Calculated properties

crystal; symmetry; case; experiment; theory; remark; calculated band-gap energy [eV]
Sn2PbBeAs4; I-4, no. 82; -; -; HSE06; -; 0.00
CuNpS2; P21/c, no. 14; -; -; LDA+SOC; -; 0.00
RuZrSi; P21/m, no. 11; -; RuZrSi (Fe2P type, P-62m): band gap 0 eV (a metal, no gap); HSE06; -; 0.00
Pd4La2GeSb3; P-4m2, no. 115; -; -; sX-LDA; -; 0.00
In2Al2PAs3; P3m1; -; -; r2SCANh; -; 1.47
C4H8I4Sn; P-421c, no. 114; -; -; HSE06+D3(BJ); -; 4.15
LiKSeO4; Imm2, no. 44; F-43m-type ordering; -; HSE06; -; 5.83
ScYLi2S4; P2/m, no. 10; same cell size and shape as Li2YScSe4; -; PBE0; -; 3.71
Ca2GeSe4; P21/m, no. 11; -; -; HSE06; -; 2.15
VTi3C3; Cmcm, no. 63; -; -; PBEsol; -; 0.00
CdRb4As2; R-3m, no. 166; same cell size and shape as K4CdAs2; -; GW (G₀W₀@HSE06); -; 1.80
CoMnCl3I; P1, no. 1; -; -; HSE06; not the ground state; 3.42
Ga5InAsSb5; P3m1, no. 156; -; -; r2SCAN; -; 0.24
Hg6TeS3Se2; -; atomically thin sheet; -; PBEsol; -; 0.28
Sr2VO3; C2/m; -; -; PBEsol+DMFT; -; 2.81
ordered AgCd0.5Zn1.5GaS4; P1, no. 1; P = 2 GPa; -; HSE06; -; 2.76
AgLaC; P4/nmm, no. 129; -; -; mBEEF; -; 0.00
In4PdPt; P4/mmm, no. 123; same cell size and shape as PtPdSn4; -; r2SCAN; -; 0.00
InPt2Zr; P42/mmc, no. 131; -; -; HSE06; -; 0.00
ordered Sn0.5Ge0.5S0.5Te0.5; Pm, no. 6; +3% uniaxial strain parallel to [010]; -; HSE06; -; 0.88
C25H23NO; C2; -; -; DD-r2SCANH; -; 3.83
Zn3Rh4Sb; I4/mmm, no. 139; -; -; PBEsol+DMFT; -; 0.00
CS14; R-3m, no. 166; -; -; HSE06+D3; -; 3.63
CuO2F; C2221, no. 20; -; -; WC; -; 0.00
Be2Hg2MgTe5; Imm2, no. 44; -; -; r2SCANh; -; 1.43
Sr2IrH5; I4mm; -; -; LDA; -; 0.56
NbCoSr2O6; Fm-3m, no. 225; -; -; MN12-SX; -; 4.24
Al3GaInY2N7; Cm, no. 8; -; -; GW (G₀W₀@r2SCAN); -; 2.78
Cu2RhFe5; I4/mmm, no. 139; -; -; r2SCAN; -; 0.00
Au2LiF4; Fd-3m, no. 227; -; -; HSE06; -; 0.00
Pt9GdMg2; R-3m, no. 166; same cell size and shape as Mg2GdNi9; -; PBEsol+SOC; -; 0.00
Rh2W; I4/mmm, no. 139; -; -; HSE12s; -; 0.00